Crystal	Case	Method	Monoclinic angle [degrees]	Volume per cation site [Å³]
Sr:HfO₂, monoclinic P21/c, with Sr on 3.12% of cation sites, compensating V_O on 1.56% and uncompensated V_O on 1.56% of O sites	zero external stress, random alloy modelled by one Hf₃₁SrO₆₂ SQS	r2SCAN+rVV10	99.0	34.35
monoclinic Hf₀.₅Zr₀.₅O₂ (P21/c) alloyed with Sr and Ta at 6.25% and 12.5% of the metal sites, respectively	zero external stress, random alloy modelled by one Hf₁₃Zr₁₃Ta₄Sr₂O₆₄ SQS	r2SCAN+rVV10	99.0	34.87
P21/c ZrO₂ co-doped with 3.12% La and 3.12% Sc on the cation sublattice, charge-compensated by vacancies on 1.56% of O sites	zero external stress, random alloy modelled by one Zr₃₀LaScO₆₃ SQS	r2SCAN+rVV10	98.9	35.26